Calculated properties

hybrid DFT (HSE06) predicts that PbCd4Se5 (Imm2, no. 44) (shear strain of +1.8% between the [100] and [010] directions) has an average nearest-neighbor distance ⟨dNN⟩ of 2.687 Å, a smallest first-neighbour distance of cadmium of 2.653 Å and a distance from Cd to its farthest first-shell neighbor of 2.714 Å.

DFT (r2SCAN) predicts that LuAuSi (P6_3/mmc, no. 194) (lattice parameters set to LaAuSi values) has an average nearest-neighbor distance ⟨dNN⟩ of 2.782 Å and a mean bond length between the Lu site and its 12 nearest neighbours of 3.297 Å.

DFT (r2SCAN) gives K2CaIBr3 (Cm, no. 8) (uniaxial ε_[010] = +3%, ε⊥ = 0) an average nearest-neighbor distance ⟨dNN⟩ of 3.072 Å, a smallest first-neighbour distance of iodine of 3.112 Å and a distance from I to its farthest first-shell neighbor of 3.112 Å.

DFT (r2SCAN) predicts that Cs2O8IBr (I-4m2, no. 119) (+1.5% biaxial strain in (001), no Poisson relaxation) has an average nearest-neighbor distance ⟨dNN⟩ of 1.942 Å, a smallest first-neighbour distance of iodine of 1.775 Å and a distance from I to its farthest first-shell neighbor of 1.775 Å.

DFT (r2SCAN) predicts that AgTlGeF6 (P312, no. 149) (-4.5% biaxial strain in (0001), no Poisson relaxation) has an average nearest-neighbor distance ⟨dNN⟩ of 1.956 Å, a smallest first-neighbour distance of germanium of 1.797 Å and a distance from Ge to its farthest first-shell neighbor of 1.797 Å.

DFT (r2SCAN) predicts that KTlI2 (R3m, no. 160) (uniaxial ε_[11-20] = +4.5%, ε⊥ = 0) has an average nearest-neighbor distance ⟨dNN⟩ of 3.560 Å, a smallest first-neighbour distance of thallium of 3.548 Å and a distance from Tl to its farthest first-shell neighbor of 3.601 Å.

DFT (r2SCAN) gives In2Ga2AlAs5 (Imm2, no. 44) (lattice parameters set to In2Ga2AlSb5 values) an average nearest-neighbor distance ⟨dNN⟩ of 2.684 Å and a mean bond length between the As site and its 4 nearest neighbours of 2.733 Å.

DFT (r2SCAN) gives CsRb2Au3Sb2 (R-3m) (on the lattice of CsRb2Au3As2) an average nearest-neighbor distance ⟨dNN⟩ of 2.969 Å and a mean bond length between the Sb site and its 3 nearest neighbours of 2.644 Å.

DFT (PBEsol) gives VNb (Fd-3m, no. 227) (lattice parameters set to TaNb values) an average nearest-neighbor distance ⟨dNN⟩ of 2.838 Å and a mean bond length between the V site and its 8 nearest neighbours of 2.838 Å.

DFT (r2SCAN) gives BiCuO2 (P63/mmc) (on the lattice of YCuO2) an average nearest-neighbor distance ⟨dNN⟩ of 1.892 Å and a mean bond length between the Bi site and its 6 nearest neighbours of 2.307 Å.

r2SCAN+D3(BJ) gives Hg2BrI (P4_2cm, no. 101) (lattice parameters set to Au2BrI values) an average nearest-neighbor distance ⟨dNN⟩ of 2.852 Å and a mean bond length between the Hg site and its 2 nearest neighbours of 2.880 Å.

DFT (r2SCAN) predicts that zinc blende gallium antimonide (shear strain of +2.4% between the [001] and [110] directions) has an average nearest-neighbor distance ⟨dNN⟩ of 2.642 Å, a smallest first-neighbour distance of antimony of 2.642 Å and a distance from Sb to its farthest first-shell neighbor of 2.669 Å.